Calculated properties

Within DD-RSH-CAM, rhodium on the lead site in galena (PbS) (space group Fm-3m, no. 225) is found to have a shortest Rh–S separation, defect charge +1 of 2.43 Å, a displacement of Rh from the lattice site in charge state +1 of 0.01 Å, a shortest Rh–S separation, defect charge 0 of 2.48 Å, a displacement of Rh from the lattice site in charge state 0 of 0.02 Å, a shortest Rh–S separation, defect charge -1 of 2.53 Å and a displacement of Rh from the lattice site in charge state -1 of 0.64 Å.